TlCuO₂ (space group P6₃/mmc), (0001) plane strained biaxially by -1.5% by r²SCAN -> E(ε) − E(0) 3.286 meV atom⁻¹, mean biaxial stress (tension positive) -2.147 GPa
Ga₅AsSb₄ (space group I4̄), +1.5% biaxial strain parallel to (110), zero out-of-plane strain by GGA-PBEsol -> E(ε) − E(0) 4.192 meV atom⁻¹, mean biaxial stress (tension positive) 1.760 GPa
BaCu₂P₂ (space group P4/nmm), (001) plane strained biaxially by +3% by GGA-PBEsol (remark: doubtful) -> E(ε) − E(0) 13.78 meV atom⁻¹
Pd₄Si (space group P4/nmm), under +3.6% shear between [100] and [001] by PET-MAD-S 1.6 (machine-learned potential) -> E(ε) − E(0) 3.005 meV atom⁻¹, shear stress σs 1.776 GPa
double perovskite Ca₂LaNbO₆, +1% uniaxial deformation along [001], cell otherwise fixed by PET-MAD-S 1.6 (machine-learned potential) -> E(ε) − E(0) 0.768 meV atom⁻¹, uniaxial stress σ (positive in tension) 1.769 GPa
triclinic silver dimolybdate, (100) plane strained biaxially by +2% by GGA-PBEsol -> E(ε) − E(0) 2.293 meV atom⁻¹, mean biaxial stress (tension positive) 1.360 GPa
LiLuNiPb (space group F4̄3m), +1.5% biaxial strain parallel to (001), zero out-of-plane strain by GGA-PBEsol -> E(ε) − E(0) 4.557 meV atom⁻¹, mean biaxial stress (tension positive) 2.769 GPa
Sr₂Bi₂O₂Se₃ (space group C2/m), +3% biaxial strain parallel to (001), zero out-of-plane strain by MACE-MPA-0 (machine-learned potential) -> E(ε) − E(0) 13.47 meV atom⁻¹, mean biaxial stress (tension positive) 2.499 GPa
PtRhCo₈ (space group P4/m), (001) plane strained biaxially by +3% by r²SCAN (remark: doubtful) -> E(ε) − E(0) 8.407 meV atom⁻¹
Ga₇N₂P₅ (space group I4̄m2), ε_[001] = +0.75%, uniaxial by PET-OMat-S (machine-learned potential) -> E(ε) − E(0) 0.331 meV atom⁻¹, uniaxial stress σ (positive in tension) 0.792 GPa
SrSb4O6Br2 (space group I4/mmm), -1.5% biaxial strain in the (001) plane by r2SCAN+D3(BJ)-ATM -> E(ε) − E(0) 5.033 meV atom⁻¹, mean biaxial stress (tension positive) -3.028 GPa
Co5Al4 (space group I4/mmm), -4.5% biaxial strain in the (001) plane, other dimensions held by MACE-MPA-0 (machine-learned potential) -> E(ε) − E(0) 58.18 meV atom⁻¹, mean biaxial stress (tension positive) -19.39 GPa
Ba₂YFe₃O₈ (space group P4/mmm), (100) plane strained biaxially by -2.25% by r²SCAN (remark: doubtful) -> E(ε) − E(0) 7.836 meV atom⁻¹
Sc₂SiSe (space group R3̄m), ε_[112̄0] = -1.5%, uniaxial by SevenNet-0 (machine-learned potential) -> E(ε) − E(0) 0.622 meV atom⁻¹, uniaxial stress σ (positive in tension) -0.632 GPa
C₆H₁₁NO₂ (space group P1̄), ε_[010] = +1%, uniaxial by r2SCAN+D3(BJ)-ATM -> E(ε) − E(0) 0.050 meV atom⁻¹
Cs4Au2AsP (space group Amm2), -2.4% uniaxial strain along [100] by PET-OMAD-S (machine-learned potential) -> E(ε) − E(0) 0.918 meV atom⁻¹, uniaxial stress σ (positive in tension) -0.324 GPa
InGa₄N₂As₃ (space group R3m), ε_[112̄0] = -1.2%, uniaxial by PET-MAD-S 1.6 (machine-learned potential) -> E(ε) − E(0) 0.662 meV atom⁻¹, uniaxial stress σ (positive in tension) -0.905 GPa
C12H12Br4CuN2 (space group P-1), +1.6% biaxial strain in the (100) plane, other dimensions held by rVV10 -> E(ε) − E(0) 1.223 meV atom⁻¹, mean biaxial stress (tension positive) 0.939 GPa
cubic antiperovskite Ba₃SnO, (110) plane strained biaxially by +1.2% by r²SCAN -> E(ε) − E(0) 2.295 meV atom⁻¹, mean biaxial stress (tension positive) 0.960 GPa
Co₃Pt₂PdNi₂ (space group Pmmm), +2.4% uniaxial deformation along [001], cell otherwise fixed by EAM (force field) -> E(ε) − E(0) 5.212 meV atom⁻¹, uniaxial stress σ (positive in tension) 5.560 GPa
B4 zinc oxide, (101̄0) plane strained biaxially by +2.4% by Tersoff (force field) -> E(ε) − E(0) 9.489 meV atom⁻¹, mean biaxial stress (tension positive) 5.350 GPa
stannite-type Cu₂HgGeS₄, (100) plane strained biaxially by -2% by LDA -> E(ε) − E(0) 4.142 meV atom⁻¹, mean biaxial stress (tension positive) -1.764 GPa
Mn₂Co₄AlGe (space group P4/mmm), +3% uniaxial deformation along [001], cell otherwise fixed by PET-OMat-S (machine-learned potential) -> E(ε) − E(0) 9.158 meV atom⁻¹, uniaxial stress σ (positive in tension) 8.010 GPa
SrGe2I6 (space group C2/m), +1% biaxial strain in the (001) plane by LDA -> E(ε) − E(0) 0.670 meV atom⁻¹, mean biaxial stress (tension positive) 0.297 GPa